Calculated properties

[GGA-PBEsol] SrPt3Si2 in P6/mmm, no. 191: lowest ω_opt(Γ) (< 0 if imaginary) = -30.98 cm⁻¹
[r²SCAN] cubic trizirconium tetranitride, +0.5% biaxial strain in the (110) plane: lowest ω_opt(Γ) (< 0 if imaginary) = 123.2 cm⁻¹
[SevenNet-l3i5 (machine-learned potential)] YInSe2 in R3m: lowest ω_opt(Γ) (< 0 if imaginary) = 14.95 cm⁻¹
[PET-OMat-S (machine-learned potential)] Ti2ZnAl3 in R-3m, no. 166: lowest ω_opt(Γ) (< 0 if imaginary) = 96.42 cm⁻¹